Calculated properties

W3Te4S2 [No. 1]
functional: rev-vdW-DF2
remark: doubtful: it includes the strain energy of another functional's geometry
formation energy: -0.33 eV/atom

Pt10SiGe [P-1]
functional: HSE06 hybrid DFT
formation energy: -0.30 eV/atom